First-principles data

[DFT-r2SCAN] monoclinic K3 Nd1 O8 V2 in P2₁/m, No. 11, neutral O vacancy (remark: 4f moments left out): change of the net moment by a vacancy = 0.00 μB